First-principles data

* Ag2Pd2Mg3 (C2/m, No. 12): r2SCAN worst-axis ρ0λ 13.7 ×10⁻¹⁶ Ω m²